Simulation summary

At the derived from a search for surface states (r2SCAN) level, Ga₂Ge₂O₇ (P2/m) shows a share of the crystal's semilocal gap that the face keeps of 80 %.
According to r2SCAN, an isolated Cu impurity in antiperovskite Co₃AlC has a heat of solution of Cu of 0.80 eV, a heat of solution of Cu at saturation of 0.80 eV, a change of volume by one atom of Cu of -0.3 Å³ and an excess of the heat at saturation over that from the element of 0.00 eV.